{"formula": "Li2Pd3P", "sg": "R-3m", "xc": "r2SCAN", "partial DOS of Pd 4d states at E_F per eV and Pd atom": 0.29, "partial DOS of P 3p states at E_F per eV and P atom": 0.46}
{"formula": "Ag2CuSnSe3S", "sg": "Cm", "xc": "r2SCAN+rVV10", "partial DOS of Ag 4d states at E_F per eV and Ag atom": 0.33, "partial DOS of Cu 3d states at E_F per eV and Cu atom": 0.72, "partial DOS of Sn 5s states at E_F per eV and Sn atom": 0.012, "partial DOS of Sn 5p states at E_F per eV and Sn atom": 0.039, "partial DOS of Se 4p states at E_F per eV and Se atom": 0.81, "partial DOS of S 3p states at E_F per eV and S atom": 0.54}
{"formula": "CaZr4Rh5", "sg": "P4/mmm", "xc": "r2SCAN", "partial DOS of Ca 3d states at E_F per eV and Ca atom": 0.27, "partial DOS of Zr 4d states at E_F per eV and Zr atom": 0.68, "partial DOS of Rh 4d states at E_F per eV and Rh atom": 0.51}
{"formula": "Ca2Cu", "sg": "Pnma", "xc": "r2SCAN+rVV10", "partial DOS of Ca 3d states at E_F per eV and Ca atom": 0.55, "partial DOS of Cu 3d states at E_F per eV and Cu atom": 0.051}
{"formula": "CeAg3Cl8", "sg": "R-3m", "xc": "r2SCAN+rVV10", "partial DOS of Ag 4d states at E_F per eV and Ag atom": 1.02, "partial DOS of Ce 5d states at E_F per eV and Ce atom": 0.076, "partial DOS of Ce 4f states at E_F per eV and Ce atom": 0.24, "partial DOS of Cl 3p states at E_F per eV and Cl atom": 0.48}
{"formula": "Sc2Zn3In3", "sg": "Pmmm", "xc": "r2SCAN", "partial DOS of Sc 3d states at E_F per eV and Sc atom": 0.94, "partial DOS of Zn 3d states at E_F per eV and Zn atom": 0.010, "partial DOS of In 5s states at E_F per eV and In atom": 0.022, "partial DOS of In 5p states at E_F per eV and In atom": 0.27}
{"formula": "BaCa3Pd", "sg": "I4mm", "xc": "r2SCAN+rVV10", "partial DOS of Ba 5d states at E_F per eV and Ba atom": 1.09, "partial DOS of Ca 3d states at E_F per eV and Ca atom": 0.45, "partial DOS of Pd 4d states at E_F per eV and Pd atom": 0.048}
{"formula": "La6As3PS2", "sg": "C2/m", "xc": "r2SCAN+rVV10", "partial DOS of La 5d states at E_F per eV and La atom": 0.46, "partial DOS of La 4f states at E_F per eV and La atom": 0.070, "partial DOS of As 4s states at E_F per eV and As atom": 0.001, "partial DOS of As 4p states at E_F per eV and As atom": 0.071, "partial DOS of P 3p states at E_F per eV and P atom": 0.068, "partial DOS of S 3p states at E_F per eV and S atom": 0.043}
{"formula": "LaPd5", "sg": "Cmmm", "xc": "r2SCAN", "partial DOS of La 5d states at E_F per eV and La atom": 0.21, "partial DOS of La 4f states at E_F per eV and La atom": 0.016, "partial DOS of Pd 4d states at E_F per eV and Pd atom": 0.29}
{"formula": "FeCo2", "sg": "C2/m", "xc": "r2SCAN", "partial DOS of Fe 3d states at E_F per eV and Fe atom": 0.36, "partial DOS of Co 3d states at E_F per eV and Co atom": 0.68}
{"formula": "Ni3Ir13", "sg": "Amm2", "xc": "r2SCAN", "partial DOS of Ni 3d states at E_F per eV and Ni atom": 1.29, "partial DOS of Ir 5d states at E_F per eV and Ir atom": 0.98}
{"formula": "Ca2PdIn", "sg": "R3m", "xc": "r2SCAN+rVV10", "partial DOS of Ca 3d states at E_F per eV and Ca atom": 0.48, "partial DOS of Pd 4d states at E_F per eV and Pd atom": 0.29, "partial DOS of In 5s states at E_F per eV and In atom": 0.029, "partial DOS of In 5p states at E_F per eV and In atom": 1.26}
{"formula": "YMg3Pd4", "sg": "P4/mmm", "xc": "r2SCAN", "partial DOS of Y 4d states at E_F per eV and Y atom": 0.51, "partial DOS of Pd 4d states at E_F per eV and Pd atom": 0.13}
{"formula": "V10Ge6N", "sg": "P-31m", "xc": "r2SCAN", "partial DOS of V 3d states at E_F per eV and V atom": 1.07, "partial DOS of Ge 4s states at E_F per eV and Ge atom": 0.008, "partial DOS of Ge 4p states at E_F per eV and Ge atom": 0.082, "partial DOS of N 2p states at E_F per eV and N atom": 0.026}
{"formula": "LaMg4Al2", "sg": "Cmmm", "xc": "r2SCAN", "partial DOS of La 5d states at E_F per eV and La atom": 0.91, "partial DOS of La 4f states at E_F per eV and La atom": 0.097, "partial DOS of Al 3p states at E_F per eV and Al atom": 0.47}
{"formula": "Cs4UNp3Se8", "sg": "R-3m", "xc": "r2SCAN+rVV10", "partial DOS of U 6d states at E_F per eV and U atom": 0.036, "partial DOS of U 5f states at E_F per eV and U atom": 0.33, "partial DOS of Np 6d states at E_F per eV and Np atom": 0.035, "partial DOS of Np 5f states at E_F per eV and Np atom": 0.021, "partial DOS of Se 4p states at E_F per eV and Se atom": 0.011}